Computed values

At the r2SCAN meta-GGA level, substitutional Co on the Cu sublattice at the Al-terminated θ-CuAl<sub>2</sub>(001)/TiN(001) coincidence interface (area per solute 0.72 nm², supercell with 1:4 surface cells, rotation angle 0°, in-plane strains in TiN of 0.3% and 0.3%) (remark: not checked against measurements; an idealized interface, with no sites tried inside the TiN) shows a FS segregation energy on the TiN side of the fracture with respect to substitutional solute in bulk CuAl<sub>2</sub> (negative favors segregation) of 4.26 eV.